First-principles data

| formula | symmetry | functional | result |
|---|---|---|---|
| tetragonal CaScSb | I4/mmm | r2SCAN+rVV10 | shortest Sc–Sb bond length 3.07 Å; shortest Ca–Sb bond length 3.22 Å |
| cubic ScMgNiPt | F-43m | r²SCAN | shortest Mg–Ni bond length 2.73 Å; shortest Sc–Ni bond length 2.73 Å; shortest Sc–Pt bond length 2.73 Å |
| orthorhombic Y2CrRuO7 | Imma | r2SCAN+U | shortest Ru–O bond length 1.94 Å; shortest Cr–O bond length 1.98 Å; shortest Y–O bond length 2.17 Å |
| rhombohedral Rb6AgCl8 | R-3 | r2SCAN+rVV10 | shortest Ag–Cl bond length 2.65 Å; shortest Rb–Cl bond length 3.21 Å |
| monoclinic Ti2Ta8Ir | C2/m | r²SCAN | shortest Ta–Ir bond length 2.78 Å; shortest Ti–Ta bond length 2.80 Å |
| monoclinic CsMnTiBr6 | C2 | r2SCAN+U+rVV10 | shortest Ti–Br bond length 2.59 Å; shortest Mn–Br bond length 2.66 Å; shortest Cs–Br bond length 3.56 Å |
| orthorhombic S | C222_1 | r2SCAN+rVV10 | shortest S–S distance 1.98 Å |
| K2HgZn2Se4 | C2/m | r2SCAN+rVV10 | shortest Zn–Se bond length 2.42 Å; shortest Hg–Se bond length 2.77 Å; shortest K–Se bond length 3.37 Å |